strontium tin selenide SrSn2Se3, (010)-oriented film, about 11 Å thick (on the ordered crystal's own axes), with Te for the outermost Se; r2SCAN meta-GGA (remark: doubtful: this method may have relaxed the cell to another structure than the given one); ionization energy: 4.96 eV
Hf2ZrTaS8 [P2/m]; DFT-LDA; D(E) averaged from about 0.4 eV below to about 0.4 eV above EF: 0.296 states/eV per atom
Ac2SiBr2, atomically thin sheet; r2SCAN meta-GGA; unit cell dimension a: 4.617 Å; thickness between the outermost atoms: 7.120 Å
Cd3ZnSe3Te [Cm]; PET-OMat-S (machine-learned potential); B0: 43 GPa
molybdenum hemicarbide [Pnnm], (110) surface, 10.4 Å film; HSE06 hybrid DFT; computed VBM–CBM gap: 0.00 eV [measured: bulk Mo2C (phase not stated): band gap = 0 eV (a metal, no gap)]
HCoO2 [R-3m], (11-20) surface, 11.4 Å film; HSE06 hybrid DFT; ionization energy: 6.45 eV
w-indium mononitride, Mn_In, 4.17% Mn; r2SCAN meta-GGA (remark: doubtful: the moment doesn't fit the electron count, so bands are partly filled on this k-mesh); net spin magnetic moment per cell: 3.75 μB; max. atomic spin moment ms: 3.240 μB
SnGeSeTe [R3m], (11-20) surface, 8.4 Å film; r2SCAN meta-GGA; mean distance to the closest neighbouring atom: 2.692 Å; slab thickness between the outermost nuclei: 6.329 Å; shortest interatomic distance: 2.632 Å
Ru2PtCuAl2 [P4/mmm], (110) surface, 4.3 Å film; r2SCAN meta-GGA (remark: doubtful); D(E) averaged from about 0.2 eV below to about 0.2 eV above EF: 0.743 states/eV per atom
V-Pt compound VPt8 [I4/mmm], (110) surface, 11.7 Å film; DFT (PBEsol); electron work function: 5.53 eV
calcium palladium silicide Ca2Pd3Si [R-3m], Vac_Ca^0, 24-atom cell, from the pure elements; MS0 (remark: doubtful: it includes the strain energy of another functional's geometry); formation energy E_f: 1.42 eV
Ag-Cu-In compound Ag4CuIn [P4/mmm], Mg_Ag (13-fold site), 1 in 16; r2SCAN+SOC (remark: doubtful: it includes the strain energy of another functional's geometry); ΔE_sub: -0.42 eV
lead tin sulfide PbSnS2 [C2/m], (010) surface, 8.2 Å film; r2SCAN+SOC (remark: doubtful: it includes the strain energy of another functional's geometry); surface energy per unit area: 0.14 J/m2
Cu-In compound CuIn3 [P21/m], (010) surface, 11.8 Å film; BEEF-vdW; electron work function: 4.16 eV
V-Co-Ga compound VCo3Ga2 [P4/mmm], (110) surface, 3.8 Å film; AM05; D(E) averaged from about 0.2 eV below to about 0.2 eV above EF: 1.275 states/eV per atom; spin polarization P close to the Fermi level: -31.78 %; max. atomic spin moment ms: 1.321 μB
Si6CGe5 [C222], Vac_Ge^0 (site 2 of 3), 24-atom cell, from the pure elements; MACE-MPA-0 (machine-learned potential); formation energy E_f: 2.12 eV